compound  system  method  remark  result
Zn and Ti co-doped wurtzite AlN (16.7% and 16.7% of cation sites, respectively)  ε = -1% (biaxial), (0001) film, Al₃₂Zn₈Ti₈N₄₈ SQS supercell, collective wurtzite-to-wurtzite inversion via the layered-hexagonal geometry  DFT (PBEsol)  not checked against measurements  switching barrier 365.0 meV per formula unit; energy of the reversed state relative to the start, with the dopants left in place -2.2 meV per formula unit; spontaneous polarization (half the charge switched along c) 133.1 μC/cm²
polar orthorhombic (Pca21) Hf₀.₅Zr₀.₅O₂ with Y on 12.5% of the cation sites and F on 6.25% of the anion sites  zero stress, single Hf₁₄Zr₁₄Y₄O₆₀F₄ SQS cell, homogeneous polarization switching with polar and spacer layers interchanged  DFT (r2SCAN)  not checked against measurements  switching barrier 72.5 meV per formula unit; energy of the reversed state relative to the start, with the dopants left in place 60.2 meV per formula unit; spontaneous polarization (half the charge switched along c) 45.5 μC/cm²
Hf₀.₇₅Zr₀.₂₅O₂ (polar orthorhombic Pca2₁) doped with Ba on 3.12% of the cation sublattice and charge-balanced by vacancies on 1.56% of O sites  unstressed, one Hf₂₃Zr₈BaO₆₃ SQS, uniform polarization inversion, SA-type oxygen displacement across the cation planes, Pbcm structure on the path  HSE06 on r²SCAN+rVV10 geometries  not checked against measurements  switching barrier 177.1 meV per formula unit
Hf₀.₅Zr₀.₅O₂:Ce (Pca2₁, Ce on 12.5% of cation sites)  (111) layer under equibiaxial strain of 0%, one Hf₁₄Zr₁₄Ce₄O₆₄ special quasi-random cell, domain-wall-free switching with interchange of spacer and polar sublayers  HSE06 on r²SCAN+rVV10 geometries  not checked against measurements  switching barrier 38.7 meV per formula unit